DFT results

Formula	Symmetry	System	Theory	Remark	D(E) averaged from about 0.4 eV below to about 0.4 eV above EF [states/eV per atom]
NbSSe	P-6m2, No. 187	ordered, space group P-6m2, 5% unlike pairs	DFT-PBE	doubtful	0.688